First-principles data

Au (Fm-3m), C migration by the interstitial mechanism by r²SCAN+rVV10 + harmonic transition-state theory on rescaled r²SCAN geometries and vibrations (remark: the same calculation in r2SCAN missed its lab check on diffusivities) => log10 of the diffusion coefficient in m²/s at 100 °C -13.7, log10 of the diffusion coefficient in m²/s at 400 °C -10.4, log10 of the diffusion coefficient in m²/s at 800 °C -8.8, diffusion Ea (local Arrhenius slope, 400 °C) 0.56 eV, log10 D0 (D0 in m²/s, T = 400 °C) -6.2
titanium aluminum nitride (Ti2AlN) (P63/mmc), interstitial C diffusion, at rest C takes a site of N and pushes that atom out, highest saddle for in-plane diffusion in (001), C coordinated by 3 Al and 2 Ti by r2SCAN (remark: rough, from a coarse k-mesh) => Ω_rel 0.7 Å3